Simulation summary

r2SCAN on HSE06 geometries gives a cobalt atom occupying a magnesium lattice site in rocksalt magnesium oxide (charge +2, spin 1/2, about D3d symmetry, nucleus: Mg with 6 O at 2.07 to 2.13 Å, 2.99 Å from the atom with the most spin, mean of 12 alike) (remark: the isotropic part lacks core polarization) an isotropic HFCC of magnesium-25 of -0.44 MHz and a b(²⁵Mg) = (A∥ − a)/2 of -0.23 MHz.